formula & symmetry & case & measured & method & remark & top zone-centre optical mode [cm^-1] \\
\hline
K2LiBiCl6 & P4/mmm & - & - & PBEsol & without LO-TO splitting & 257 \\
rock-salt lanthanum phosphide & No. 225 & - & - & SevenNet-l3i5 (machine-learned potential) & without LO-TO splitting & 149 \\
HfZnCu$_2$O$_4$ & No. 164 & - & - & MACE-MPA-0 (machine-learned potential) & without LO-TO splitting & 689 \\
Ge & Ia-3 & at 2 GPa & Ge (diamond, Fd-3m) at ambient pressure: highest zone-centre phonon 300.7 cm⁻¹ (single crystal, 298 K, Raman scattering) & PBEsol & without LO-TO splitting & 267 \\
ordered GaP$_{0.5}$As$_{0.5}$ & No. 156 & - & - & PBE+D3(BJ) & without LO-TO splitting & 359 \\
TiSiC$_2$ & No. 160 & keeping the ZrSiC$_2$ lattice & - & r2SCAN & without LO-TO splitting & 639 \\
GeTeO4 & Cmmm & - & - & PBEsol & without LO-TO splitting & 684 \\
TiO2-II & Pbcn & - & TiO2 (rutile, P42/mnm): highest zone-centre phonon 826 cm⁻¹ (Raman-active B2g mode) & rigid-ion Morse (force field) & without LO-TO splitting & 853 \\